Calculated properties

formula, symmetry, theory, mean separation ⟨d⟩ between silver and its 14 closest neighbors [Å], mean separation ⟨d⟩ between gold and its 14 closest neighbors [Å]
AgAlAuHgSc4, C2/m, r²SCAN, 3.164, 3.179